First-principles data

Crystal & Symmetry & System & Theory & Remark & Highest phonon wavenumber at q = 0 (without LO–TO splitting) [cm^-1] \\
\hline
BaAg2Si2 & I4/mmm & +2% biaxial strain in the (110) plane, other dimensions held & DFT (r2SCAN) & without LO-TO splitting & 330 \\